First-principles data

* α-quartz SiO2, K_{i}–C_{Si} pair, charge +1, C1 symmetry, local vibrational mode: the 3rd highest of 4, in a phonon gap: DFT (r2SCAN) (remark: its lab check passed, but had no case like this; may depend on the cell's size and k-points) mode frequency (harmonic) 926 cm⁻¹, vibrational frequency in the harmonic approximation with the defect's C labelled as ¹³C rather than ¹²C 921 cm⁻¹
* hydroxylated (-111)-oriented monoclinic HfO2 surface with 2.3 × 10¹⁴ terminal and 2.3 × 10¹⁴ bridging OH per cm², band of the O-H stretch of hydrogen-bonded OH bonded to two Hf (the lower in wavenumber of 2 such; one mode per cell) at the reacting site after the step O-H* + Hf(OMe)4 → O-Hf(OMe)3* + MeOH, supercell cross-section 1.3 nm²: DFT-PBEsol (remark: such values missed their lab check in r2SCAN+rVV10; the product may have lower forms) harmonic normal-mode frequency 2844 cm⁻¹
* fully H-covered Si(111) surface (one terminal H per first-layer Si), band of the bend of SiH bonded to three Si (2 modes per cell) at the reacting site before the step Si-H* + HfCl4 → Si-HfCl3* + HCl, supercell cross-section 1.2 nm²: DFT-PBEsol intensity-weighted band center in the harmonic approximation 592 cm⁻¹
* β-Si3N4, Si_{N}–Mg_{Si} pair, charge +3, C1 but nearly Cs symmetry, local vibrational mode: the 2nd highest of 2, mostly of atoms other than the defect's Si, in a phonon gap: DFT (r2SCAN) (remark: its lab check passed, but had no case like this; may depend on the cell's size and k-points; may lie within the host's longitudinal optical band) mode frequency (harmonic) 763 cm⁻¹
* dimerized 2×1 (100) surface of Si0.5Ge0.5 with one hydrogen atom chemisorbed on each dimer atom, band of the Si-H stretch of SiH bonded to two Ge and Si (mixed with the Si-H stretch of SiH bonded to Ge and two Si; 2 modes per cell), supercell cross-section 1.2 nm²: rev-vdW-DF2 (remark: one random arrangement of the alloy) intensity-weighted band center in the harmonic approximation 2083 cm⁻¹